DFT results

Compound  Symmetry  Theory  Shear modulus [GPa]  E-modulus [GPa]
Ti2CO  C2/m  r2SCAN meta-GGA  161.1  395